First-principles data

Measurements on unstrained SiO2 (phase not stated) find a band gap of 9.0 eV (indirect). r²SCAN predicts that moganite (silicon dioxide) (space group C2/c) ([010], [001] shear strain component = +1.5%) has a theoretical band gap Eg of 6.58 eV.